First-principles data

r2SCAN+rVV10 run on bare TiN(100) surface, reaction iPrOH → C3H7O* + H* (by C-H scission, with the H going to the surface's N; iPrOH = isopropanol), A = 1.16 nm² per cell (remark: its electronic state is in doubt) finished: Bader charge of the reacting Ti atom at the transition state = 1.87 e, Bader charge of the reacting N atom at the transition state = -1.73 e, Bader charge of the reacting C atom at the transition state = -0.34 e, Bader charge of the reacting H atom at the transition state = 0.35 e